ωB97M-V//ωB97X-D3(BJ) run on gas-phase dissociation Mo(NtBu)2(NH2)2⁻ → Mo(NtBu)(NH2)2 + NtBu⁻ (remark: not checked against measurements; far from the other functionals; a ground state's spin is unsure) finished: E_diss at 0 K = 4.88 eV
ωB97M-V//ωB97X-D3(BJ) run on gas-phase dissociation CuCl(PH3)⁻ → Cu(PH3)⁻ (as loosely held pieces) + Cl (remark: not checked against measurements) finished: E_diss at 0 K = 4.26 eV
ωB97M-V//ωB97X-D3(BJ) run on gas-phase dissociation MoO2Cl2(SMe2)⁺ (rearranged) → MoO2Cl2⁺ + Me2S (remark: not checked against measurements) finished: E_diss at 0 K = 3.94 eV
ωB97M-V//ωB97X-D3(BJ) run on the gas-phase dissociation CoCl2(NH3)⁺ → CoCl(NH3) + Cl⁺ (remark: not checked against measurements) finished: E_diss at 0 K = 7.24 eV
ωB97M-V//ωB97X-D3(BJ) run on the gas-phase dissociation Zr(MeCp)(OMe)⁻ → Zr(OMe) + MeCp⁻ (remark: not checked against measurements; a ground state's spin is unsure) finished: E_diss at 0 K = 3.15 eV
ωB97M-V//ωB97X-D3(BJ) run on gas-phase dissociation Nb(NtBu)Br3⁻ → NbBr3⁻ + NtBu (remark: not checked against measurements; the double hybrid and the other functionals disagree) finished: E_diss at 0 K = 5.10 eV
ωB97M-V//ωB97X-D3(BJ) run on gas-phase dissociation InCl2(NEtMe)⁺ → InCl2 + NEtMe⁺ (rearranged) (remark: not checked against measurements; the ion is at best metastable) finished: E_diss at 0 K = -0.37 eV
ωB97M-V//ωB97X-D3(BJ) run on bond cleavage in isolated Hf(OH)3⁻ giving Hf(OH)2 + OH⁻ (remark: not checked against measurements) finished: E_diss at 0 K = 4.07 eV
ωB97M-V//ωB97X-D3(BJ) run on anion dissociation (IrH2Cl⁻ → IrHCl + H⁻, gas phase) (remark: not checked against measurements) finished: E_diss at 0 K = 4.83 eV
ωB97M-V//ωB97X-D3(BJ) run on reaction IrH2⁺(g) → IrH⁺(g) + H(g) (remark: not checked against measurements) finished: E_diss at 0 K = 3.09 eV
ωB97M-V//ωB97X-D3(BJ) run on gas-phase dissociation MoCl2(OMe)⁺ → MoCl2 + OCH3⁺ (rearranged) (remark: not checked against measurements) finished: E_diss at 0 K = 2.89 eV
ωB97M-V//ωB97X-D3(BJ) run on gas-phase dissociation ZnCpEt⁻ (rearranged) → ZnEt + Cp⁻ (remark: not checked against measurements; the ion is at best metastable) finished: E_diss at 0 K = 1.06 eV
ωB97M-V//ωB97X-D3(BJ) run on gas-phase dissociation IrCp(SMe2)⁺ → IrCp + Me2S⁺ (remark: not checked against measurements) finished: E_diss at 0 K = 4.80 eV
ωB97M-V//ωB97X-D3(BJ) run on gas-phase dissociation SiH2(iBu)⁻ → SiH(iBu)⁻ + H (remark: not checked against measurements) finished: E_diss at 0 K = 3.35 eV
ωB97M-V//ωB97X-D3(BJ) run on ReO3Br⁻(g) → ReO3⁻(g) + Br(g) (remark: not checked against measurements) finished: E_diss at 0 K = 1.92 eV
ωB97M-V//ωB97X-D3(BJ) run on gas-phase dissociation PdCpF⁺ → PdCp + F⁺ (remark: not checked against measurements; a structure keeps a stray imaginary mode) finished: E_diss at 0 K = 13.10 eV